Simulation summary

Within a learned potential, in random cells that it relaxed and DFT didn't, Cu4AgZn5 (P4/mmm) (pair: Ag Cu) is found to have an ordering energy by a learned potential, in cells that it relaxed and DFT didn't of 11 meV per atom.

Sc3AsTe3 (I4132) (pair: As Te) was studied in a learned potential, in random cells that it relaxed and DFT didn't, where its ordering energy by a learned potential, in cells that it relaxed and DFT didn't equals 95 meV per atom.

Within a learned potential, in random cells that it relaxed and DFT didn't, Al3Co2Lu3 (Cmcm) (pair: Al Co) is found to have an ordering energy by a learned potential, in cells that it relaxed and DFT didn't of 75 meV per atom.

Within a learned potential, in random cells that it relaxed and DFT didn't, NbTiC2 (R-3m) (pair: Nb Ti) is found to have an ordering energy by a learned potential, in cells that it relaxed and DFT didn't of 1 meV per atom.